Simulation summary

Calculations on an interstitial H2 molecule in amorphous Ga-Zn oxide (Ga:Zn = 2:1) (mean over sites beside voids) with HSE06 + transition-state theory with r²SCAN prefactors (remark: a learned potential made the glass; not checked against measurements) yield a log10 of the lowest-energy-barrier H2 hop rate per second at 100 °C (charge 0) of 1.7, a log10 of the lowest-energy-barrier H2 hop rate per second at 250 °C (charge 0) of 4.6 and a log10 of the lowest-energy-barrier H2 hop rate per second at 400 °C (charge 0) of 6.2.
Calculations on an O vacancy in amorphous In-W oxide (In:W = 14:1) (mean over sites) with HISS + transition-state theory with r²SCAN prefactors (remark: a learned potential made the glass; not checked against measurements; leaves out hops that are too fast for the theory, which lowers the mean) yield a lg(k/s⁻¹) of lowest-barrier vacancy hopping at 100 °C in charge state +2 of 3.9, a lg(k/s⁻¹) of lowest-barrier vacancy hopping at 250 °C in charge state +2 of 6.4 and a lg(k/s⁻¹) of lowest-barrier vacancy hopping at 400 °C in charge state +2 of 7.9.
With HSE06 (relaxed in HSE06) + transition-state theory with r²SCAN prefactors, we obtain for H interstitial in amorphous In-Al-O (In:Al = 2:1) (mean over sites) (remark: a learned potential made the glass; not checked against measurements; in r2SCAN it would probably ionise first at some sites) a log₁₀ Γ (Γ in s⁻¹), minimum-barrier H hop between metal sites, charge -1, T = 100 °C of 2.1, a log₁₀ Γ (Γ in s⁻¹), minimum-barrier H hop between metal sites, charge -1, T = 250 °C of 5.2 and a log₁₀ Γ (Γ in s⁻¹), minimum-barrier H hop between metal sites, charge -1, T = 400 °C of 7.0.
With HSE06 (relaxed in HSE06) + transition-state theory with r²SCAN prefactors, we obtain for H_i in low-density a-InGaZnO4 (ρ = 4.75 g/cm³) (mean over sites) (remark: a learned potential made the glass; not checked against measurements; in r2SCAN it would probably ionise first at some sites; a larger cell would probably lower r2SCAN's barrier at some sites) a common logarithm of the jump frequency in s⁻¹, lowest-barrier step from H on a metal to a hydroxyl group, charge -1, 100 °C of -1.3, a common logarithm of the jump frequency in s⁻¹, lowest-barrier step from H on a metal to a hydroxyl group, charge -1, 250 °C of 2.9 and a common logarithm of the jump frequency in s⁻¹, lowest-barrier step from H on a metal to a hydroxyl group, charge -1, 400 °C of 5.3.
Calculations on an interstitial O2 molecule in amorphous In-Ga oxide (In:Ga = 1:1) (mean over sites beside voids) with HSE06 (relaxed in HSE06) + transition-state theory with r²SCAN prefactors (remark: a learned potential made the glass; not checked against measurements; only 4 of 8 sites gave a value; it may sooner change its charge at most sites; a lower hop is often missed; one hop doesn't show how mobile it is) yield a log10 of the lowest-energy-barrier O2 hop rate per second at 100 °C (charge 0) of -22.2, a log10 of the lowest-energy-barrier O2 hop rate per second at 250 °C (charge 0) of -12.3 and a log10 of the lowest-energy-barrier O2 hop rate per second at 400 °C (charge 0) of -6.9.